First-principles data

With r2SCAN molecular dynamics, we obtain for the recoil ejection of Ga from the surface of rearranged form of bare β-Ga2O3(010) (kick along the outward normal to the Ga atom, which has 4 Ga-O bonds to the surface and lies 0.29 Å below the highest atom, 1.37 nm² cell at 0 K, one trajectory after a recoil of 14.6 eV) a peak restoring force on Ga of 6.20 eV/Å, an upward displacement of the Ga atom at maximum force of 0.89 Å, a polar emission angle as the Ga comes clear of the surface of 0 degrees, a lateral translational energy of Ga upon detachment from the surface of 0.00 eV, a kinetic energy of the substrate when Ga clears the surface of 0.95 eV and a largest substrate-atom displacement u_max at the instant the emitted Ga gets clear of 1.05 Å.